HSE06+rVV10 on r2SCAN+rVV10 geometries run on Cd single atom on pristine 1T-phase SnS2 monolayer, free-standing (remark: not checked against measurements) finished: through-plane migration barrier across the sheet from the landing site = 2.14 eV, penetration barrier through the sheet from the most stable site = 3.35 eV
r2SCAN+rVV10 run on one Ag atom on free-standing monolayer 1T-TiS2 with one S vacancy in the upper face (remark: not checked against measurements; assumes that the spin changes freely) finished: activation energy for passing through the sheet from above, starting from the landing site = 2.26 eV, through-layer migration barrier for an atom landing on the lower face, relative to its landing site = 1.96 eV
HSE06+rVV10 on r2SCAN+rVV10 geometries run on Al single atom + V_S(top) in free-standing 1T-HfS2 monolayer (remark: not checked against measurements) finished: activation energy for passing through the sheet from above, starting from the landing site = 2.34 eV, through-layer migration barrier for an atom landing on the lower face, relative to its landing site = 1.73 eV
r2SCAN+rVV10 run on one Sn atom on a free-standing trigonal-prismatic (1H) WS2 monolayer missing one S atom from its upper face (remark: not checked against measurements; assumes that the spin changes freely) finished: activation energy for passing through the sheet from above, starting from the landing site = 8.17 eV, through-layer migration barrier for an atom landing on the lower face, relative to its landing site = 6.22 eV
rev-vdW-DF2 on r2SCAN+rVV10 geometries run on one Hf atom on free-standing monolayer 1H-MoS2 with a 21.8° tilt boundary of pentagons and heptagons, with Mo-Mo bonds (remark: not checked against measurements; leaving the opening costs more) finished: through-plane migration barrier across the sheet from the landing site = 1.67 eV
HSE06+rVV10 on r2SCAN+rVV10 geometries run on one Ti atom on free-standing monolayer 1H-MoSe2 with a vacancy of one Mo and three of its Se neighbours (cut from the upper face) (remark: not checked against measurements; assumes that the spin changes freely; leaving the opening costs more) finished: activation energy for passing through the sheet from above, starting from the landing site = 0.61 eV, through-layer migration barrier for an atom landing on the lower face, relative to its landing site = 0.62 eV
RPBE on r2SCAN+rVV10 geometries run on individual Pt atom on a free-standing 1H-MoS2 membrane with a single-atom Mo vacancy (remark: not checked against measurements; a trap on the path costs more to leave; leaving the opening costs more) finished: through-plane migration barrier across the sheet from the landing site = 0.00 eV
r2SCAN+rVV10 run on one Ni atom on a suspended graphene membrane with two adjacent carbon atoms missing (remark: not checked against measurements; the atom falls into the opening, which then holds it; leaving the opening costs more) finished: through-plane migration barrier across the sheet from the landing site = 0.00 eV
rev-vdW-DF2 on r2SCAN+rVV10 geometries run on one Ag atom on suspended single-layer 1H-MoSe2 with two adjacent Se2 double vacancies, each an empty column (remark: not checked against measurements; leaving the opening costs more) finished: through-plane migration barrier across the sheet from the landing site = 1.26 eV, penetration barrier through the sheet from the most stable site = 1.49 eV
rev-vdW-DF2 on r2SCAN+rVV10 geometries run on one Rh atom on a suspended graphene membrane with two adjacent carbon atoms missing (remark: not checked against measurements; leaving the opening costs more) finished: through-plane migration barrier across the sheet from the landing site = 0.71 eV
rev-vdW-DF2 on r2SCAN+rVV10 geometries run on Ca single atom on pristine 1T-phase PtS2 monolayer, free-standing (remark: not checked against measurements) finished: through-plane migration barrier across the sheet from the landing site = 2.91 eV, penetration barrier through the sheet from the most stable site = 3.07 eV
HSE06+rVV10 on r2SCAN+rVV10 geometries run on single gold adatom on suspended monolayer GaS without defects (remark: not checked against measurements; a trap on the path costs more to leave) finished: through-plane migration barrier across the sheet from the landing site = 0.97 eV